Computed values

formula  symmetry  theory  volume by a learned potential, on a structure that it relaxed and DFT didn't [Å³ per atom]  formation energy by a learned potential, on a structure that it relaxed and DFT didn't [eV per atom]  energy above rivals by a learned potential, on a structure that it relaxed and DFT didn't [meV per atom]
Ba3CaO8  No. 12  a learned potential, on a structure that the potential relaxed and DFT didn't  15.14  -2.176  47
Ti2Ru2Pt2Al  No. 139  a learned potential, on a structure that the potential relaxed and DFT didn't  14.42  -0.785  74
Ti12SnSi3O4  No. 204  a learned potential, on a structure that the potential relaxed and DFT didn't  13.50  -1.368  127
Mg3Pt5Be  P-62m  a learned potential, on a structure that the potential relaxed and DFT didn't  14.46  -0.703  52